Task: estimate the PBE result for the (101̄0) layered hexagonal AlN surface (8.6 Å thick film).
Answer: ionization energy 4.74 eV
When AlN (P63mc) is measured, the ionisation energy is 9.5 eV (air-exposed epitaxial film, unchanged after sputter and anneal, synchrotron ARUPS).

Q: What does PBE give for a (111)-oriented film of AlCu₃ (about 8 Å thick, with antimony in place of the outermost aluminum) (remark: doubtful)?
A: The density of states within about 0.2 eV of the Fermi level is 0.296 states/eV per atom.

Task: estimate the PBE result for the (10-10) surface of L11 PtCu in R-3m (5.5 Å film).
Answer: mean distance to the nearest neighbour 2.597 Å, distance between the film's outermost nuclei 4.581 Å and shortest distance between two atoms 2.552 Å

Q: What does PBEsol give for Au₄In₄SnSb₃ in Amm2, #38?
A: The density of states within about 0.4 eV of the Fermi level is 0.390 states/eV per atom.